Simulation summary

δ-yttrium(II) hydride by GGA-PBE -> crystal density 4.28 g/cc, decomposition energy ΔEd (compound minus competing phases) -26 meV/atom, cohesive energy Ec 3.62 eV/atom, density of states at the Fermi level 0.23 per eV per atom; vs experimental value: density 4.29 g/cm³ (fcc)
ThMn2Ge2 (#139) by r²SCAN -> crystal density 8.58 g/cc, decomposition energy ΔEd (compound minus competing phases) -126 meV/atom, cohesive energy Ec 4.63 eV/atom, density of states at the Fermi level 0.26 per eV per atom
Cu2TiSn (P63/mmc) by r²SCAN -> crystal density 7.83 g/cc, decomposition energy ΔEd (compound minus competing phases) 68 meV/atom, cohesive energy Ec 4.03 eV/atom, density of states at the Fermi level 0.31 per eV per atom
Cs3(HF2)2I (Amm2) by r²SCAN -> crystal density 4.12 g/cc, decomposition energy ΔEd (compound minus competing phases) 21 meV/atom, cohesive energy Ec 3.41 eV/atom
1T-SnSe2 (P-3m1) by r²SCAN+rVV10 -> crystal density 5.82 g/cc, decomposition energy ΔEd (compound minus competing phases) -67 meV/atom, cohesive energy Ec 3.40 eV/atom; vs experimental value: density 6.01 g/cm³ (trigonal), cohesive energy 3.03 eV per atom (heats of formation)
Ba2BiSbO6 (#12) by r²SCAN -> crystal density 7.41 g/cc, decomposition energy ΔEd (compound minus competing phases) -42 meV/atom, cohesive energy Ec 4.83 eV/atom
Pt6In2Sn2B (#166) by r²SCAN -> crystal density 13.46 g/cc, decomposition energy ΔEd (compound minus competing phases) 114 meV/atom, cohesive energy Ec 5.12 eV/atom, density of states at the Fermi level 0.33 per eV per atom
PrOs4B4 (#86) by r²SCAN -> crystal density 13.58 g/cc, decomposition energy ΔEd (compound minus competing phases) -34 meV/atom, density of states at the Fermi level 0.70 per eV per atom